According to r2SCAN, Mg₂Zn₃S₃Te₂ (112̄0) [R3m] (8.2 Å film) has an ionization potential of 5.80 eV. At the optB88-vdW level, a two-dimensional structure of W₂Mo₃S₆Se₄ [Cm] (1 layer) shows an ionization potential of 5.78 eV. At the r2SCAN level, ordered CdSe₀.₅Te₀.₅ (100) [Pmn2₁] (6.7 Å film) shows an ionization potential of 5.69 eV. At the r2SCAN level, ScBi₂S₄Cl (010) [C2/m] (9.8 Å film) shows an ionization potential of 6.00 eV.